Simulation summary

Q: What does r2SCAN meta-GGA give for Be4PaN4 (I4/m, #87) (remark: the magnetic order is undecided)?
A: The magnetic moment is 0.09 μB per atom.

Task: estimate the r2SCAN+rVV10 result for Cu2CdIn2Se5 (Cm).
Answer: magnetic moment 0.00 μB per atom

Task: estimate the r2SCAN meta-GGA result for Hf2Cd3In2Sn (Pmmm).
Answer: magnetic moment 0.00 μB per atom

Task: estimate the r2SCAN meta-GGA result for ScTa2N (I4/mmm, #139).
Answer: bulk modulus 199 GPa

Task: estimate the HSE06 hybrid DFT result for CuSiAsS (Pmn21, #31).
Answer: magnetic moment 0.00 μB per atom

Q: What does r2SCAN+rVV10 give for a Cs4Zr5O12(0001) slab (P63/mmc, #194)?
A: The surface energy is 0.39 J/m².

Q: What does r2SCAN+rVV10 give for RbY5Te14 (P21/m, #11)?
A: The density is 5.93 g/cm³, the energy above competing phases is 21 meV/atom and the cohesive energy is 4.06 eV/atom.

Q: What does r2SCAN meta-GGA give for Pd3Au7 (C2/m, #12)?
A: The density is 16.90 g/cm³, the energy above competing phases is 5 meV/atom, the cohesive energy is 3.72 eV/atom and the states at Fermi level is 0.29 per eV per atom.

Q: What does r2SCAN meta-GGA give for BaSc31S32 (P4/mmm, #123)?
A: The volume is 18.1 Å³ per atom.

Task: estimate the r2SCAN+rVV10 result for PdPtS4 (P21/c, #14).
Answer: density 6.08 g/cm³, energy above competing phases 38 meV/atom and cohesive energy 4.17 eV/atom

Task: estimate the r2SCAN meta-GGA result for a Sc3WRe5(11-20) slab (P63/mcm, #193).
Answer: surface energy 2.68 J/m²

Q: What does r2SCAN+rVV10 give for Ba4Pt2HfTiO12 (R-3m)?
A: The volume is 13.2 Å³ per atom.

Task: estimate the the study of a defect (r2SCAN, against HSE06's band edges) result for interstitial H in BeSi3As2 (Cmc21).
Answer: defect's formation energy in mid-gap, under the growth that favours it 1.83 eV

Q: What does r2SCAN meta-GGA give for magnesium nitride (Pbcn, #60) (spin polarisation off)?
A: The formation energy is -0.84 eV per atom.
Experimentally, Mg3N2 (Ia-3) has a formation enthalpy of -461.2 kJ/mol (298 K).

Task: estimate the rev-vdW-DF2 result for SrSmGaO4 (Pna21, #33).
Answer: volume 13.1 Å³ per atom

Q: What does r2SCAN meta-GGA give for NiCuAl2 (Fm-3m, #225)?
A: The magnetic moment is 0.00 μB per atom.